Calculated properties

AlGa₅As₅Sb (Pm), neutral O interstitial defect, relative to the pure elements, supercell of 24 atoms by HSE06 hybrid DFT (remark: doubtful: it includes the strain energy of another functional's geometry) → defect formation enthalpy ΔH_f -1.48 eV
V₂TiN (P4/nmm), neutral vanadium on the Ti site, relative to the pure elements, supercell of 32 atoms by PET-OMat-S (machine-learned potential) → defect formation enthalpy ΔH_f 1.15 eV
SnFe₂Ta (Fm-3m), neutral vacant Fe site, relative to the pure elements, supercell of 32 atoms by DFT (PBEsol) (remark: not the ground state; doubtful) → defect formation enthalpy ΔH_f 0.05 eV
Co5Ge (Cmmm), neutral O interstitial, 36-atom cell, Co-rich by HSE06 hybrid DFT (remark: doubtful: it includes the strain energy of another functional's geometry) → defect formation enthalpy ΔH_f 0.75 eV